We ran HSE06 on C on O's site next to Nb on Hf's site in monoclinic HfO2 [P21/c] (charge 0, spin 1/2, on the O site with 4 Hf at a mean 2.20 Å, about C1 symmetry, nucleus: O with 3 Hf at 2.14 to 2.24 Å and 1 Nb at 2.23 Å, 2.53 Å from the atom with the most spin) (remark: this charge is never the stable one) and found that its Np↑ − Np↓ in the atom's PAW sphere is 0.053 electrons.

When a rhodium dopant on a titanium site in rutile (TiO2) (charge +1, spin 1, about Cs symmetry, nucleus: O with 1 Rh at 1.82 Å and 2 Ti at 2.15 to 2.16 Å, 1.82 Å from the atom with the most spin) is calculated with HSE06, the Np↑ − Np↓ in the atom's PAW sphere is 0.349 electrons.

We ran HSE06 on a defect pair of a calcium dopant on an aluminum site and a scandium dopant on an aluminum site in AlN (charge +1, spin 1, about Cs symmetry, nucleus: N with 4 Al at 1.85 to 1.90 Å, 2.8 Å from the atom with the most spin, mean of 2 alike) and found that its Np↑ − Np↓ in the atom's PAW sphere is 0.043 electrons.

When a defect pair of a carbon dopant on an oxygen site and a magnesium dopant on a zirconium site in monoclinic ZrO2 [P2_1/c] (charge +1, spin 1/2, on the O site with 3 Zr at a mean 2.09 Å, about C1 symmetry, nucleus: O with 1 C at 1.36 Å and 2 Zr at 2.11 to 2.43 Å, 1.36 Å from the atom with the most spin) is calculated with HSE06 (remark: this charge is never the stable one), the Np↑ − Np↓ in the atom's PAW sphere is 0.074 electrons.

When a defect pair of a carbon dopant on an oxygen site and a magnesium dopant on a gallium site in monoclinic Ga2O3 (charge 0, spin 1/2, on the O site with 3 Ga at a mean 1.91 Å and the Ga site with 6 O at a mean 2.00 Å, about C1 symmetry, nucleus: O with 3 Ga at 1.84 to 1.91 Å, 2.94 Å from the atom with the most spin) is calculated with HSE06, the Np↑ − Np↓ in the atom's PAW sphere is 0.019 electrons.

We ran HSE06 on Hf on Al's site next to Zn on Al's site in alpha-Al2O3 [R-3c] (charge +1, spin 1/2, about C1 symmetry, nucleus: O with 3 Al at 1.82 to 1.94 Å and 1 Zn at 1.92 Å, 3.09 Å from the atom with the most spin) (remark: HSE06, which gave the structure, may spread the hole too far) and found that its Np↑ − Np↓ in the atom's PAW sphere is 0.059 electrons.

When a ruthenium dopant on a gallium site in GaN (charge -1, spin 2, about Cs symmetry, nucleus: N with 3 Ga at 1.90 Å and 1 Ru at 2.15 Å, 2.15 Å from the atom with the most spin, mean of 2 alike) is calculated with HSE06 (remark: the ground state is unsure), the Np↑ − Np↓ in the atom's PAW sphere is 0.079 electrons.

We ran HSE06 on a defect pair of a hafnium dopant on an indium site and a magnesium dopant on an indium site in bixbyite In2O3 (charge +1, spin 1/2, on the In site with 6 O at a mean 2.18 Å and the In site with 6 O at a mean 2.19 Å, about C1 symmetry, nucleus: O with 1 Mg at 2.18 Å and 2 In at 2.19 to 2.29 Å, with the most spin) and found that its Np↑ − Np↓ in the atom's PAW sphere is 0.634 electrons.

We ran HSE06 on Re on Zn's site in wurtzite ZnO [P63mc] (charge +3, spin 1, about C3v symmetry, nucleus: O with 3 Zn at 1.98 to 1.99 Å and 1 Re at 2.10 Å, 2.1 Å from the atom with the most spin) and found that its Np↑ − Np↓ in the atom's PAW sphere is 0.002 electrons.